First-principles data

DFT (r2SCAN) predicts that ZnCuS₂ [R3m] has a density of states at the Fermi energy of 0.46 per eV per atom.
r2SCAN+rVV10 shifted to the HSE06 gap predicts that PdK₂Br₂Cl₂ [Cmmm] has a refractive index n along [100] at λ = 589 nm of 2.01, a nb(589 nm) of 1.90 and a refractive index n in the crystallographic c direction at λ = 589 nm of 1.66.
r2SCAN+rVV10 predicts that AlBiBa₂S₅ [Cmc2₁] has a distance between the nearest aluminum and sulfur atoms of 2.21 Å, a distance between the nearest bismuth and sulfur atoms of 2.59 Å and a distance between the nearest barium and sulfur atoms of 3.12 Å.
DFT (r2SCAN) gives Zn₂PdLa₆ [P-62m] a formation enthalpy of -0.3 eV per atom.
r2SCAN+rVV10 gives BiBaTe₂F [P4/nmm] a splitting of the top two valence bands of 0.00 eV.
r2SCAN+rVV10 gives thallium tin trichloride [R-3] a mh (∥ ab) of 1.8 m₀ and a hole mass parallel to the c-axis of 8.4 m₀.
DFT (r2SCAN) predicts that Ti₂CuBa₂F₁₄ [C2/c] has an n-type DOS effective mass of 17 m₀, an effective DOS Nc (T = 300 K) of 1.8e+21 cm^-3, a gap to the next-higher conduction band in the same spin channel of 0.00 eV, an absolute energy difference between the majority- and minority-spin conduction band edges of 0.75 eV, an effective hole mass for density of states calculations of 19 m₀ and an effective density of states in the valence band at 300 K of 2.2e+21 cm^-3.
hybrid DFT (HSE06) predicts that ordered In₀.₅Al₀.₅F₂ [C2/m] has a calculated minimum direct energy gap of 2.82 eV and a calculated band gap including spin-orbit coupling of 2.78 eV.
DFT (r2SCAN) predicts that NiMnP [P-62m] has a net spin moment of 0.0 Bohr magnetons per atom.
DFT (r2SCAN) gives Au₂Mg [Cmcm] a density of states at the Fermi energy of 0.28 per eV per atom.
DFT (r2SCAN) predicts that Ga₂AuBaGe [P4mm] has a hyperbolic spectral bandwidth Δ(ħω) of 0.00 eV and an average interband ε₂ between 800 and 2500 nm of 40.
r2SCAN+rVV10 predicts that Ba2ZnThTe5 [Cmc21] has a number of 5p electrons per barium atom in filled states of 6.0, a mean energy of the filled barium 5p states measured from the valence band edge of -13.03 eV, a number of 3d electrons per zinc atom in filled states of 10, a mean energy of the filled zinc 3d states measured from the valence band edge of -6.76 eV, a number of 6d electrons per thorium atom in filled states of 2.4 and a number of 5f electrons per thorium atom in filled states of 0.6.
DFT (r2SCAN) predicts that Zn₄TiY [F-43m] has a net spin moment of 0.4 Bohr magnetons per atom.
hybrid DFT (HSE06) predicts that Na6Cu9(PO4)8 [P-1] has a calculated band gap of 3.6 eV.
DFT (r2SCAN) gives m-lithium zirconate a B0 of 110 GPa.
r2SCAN+U predicts that Mn₂MgGe₄O₁₂ [C2] has an average net Bader charge per Mg atom of 1.78 e, an average net Bader charge per Mn atom of 1.90 e, an average net Bader charge per Ge atom of 2.51 e and an average net Bader charge per O atom of -1.30 e.
r2SCAN+rVV10 gives C₁₀H₁₁ClO₄S [P2₁] an energy above the convex hull of 247 meV per atom, an E_coh per atom of 4.71 eV per atom and a ρ of 1.63 g/cm³.
DFT (r2SCAN) predicts that AgPdMg [Cm] has an atomic volume of 16 Å³ per atom.
DFT (r2SCAN) gives IrNi₆Mn [P4/mmm] a real part ε1 of the complex permittivity for 633 nm light of -9.9 and a dielectric loss factor ε″ at 633 nm wavelength of 27.
DFT (r2SCAN) gives the 193Ir Mössbauer spectrum of IrCaSr₂O₆ [I4/m] an Ir IS vs. Ir metal of 1.07 mm/s.
DFT (r2SCAN) gives orthorhombic zinc monoantimonide [Pbca] a splitting of the top two valence bands of 0.00 eV.
DFT (r2SCAN) predicts that Ga₆Co₆Zr [Immm] has an atomic volume of 13 Å³ per atom.
DFT (r2SCAN) gives Cu₃Pt₂ [R-3m] an elastic stiffness constant C11 of 357 GPa, an elastic stiffness constant C12 of 144 GPa, an elastic stiffness constant C13 of 136 GPa, an elastic stiffness constant C33 of 321 GPa, an elastic stiffness constant C44 of 57.3 GPa and an elastic stiffness constant C14 of -24.5 GPa.
DFT (r2SCAN) gives In₆CuNiBa₂ [R-3m] a distance between the nearest nickel and indium atoms of 2.55 Å, a distance between the nearest copper and indium atoms of 2.71 Å and a distance between the nearest barium and indium atoms of 3.67 Å.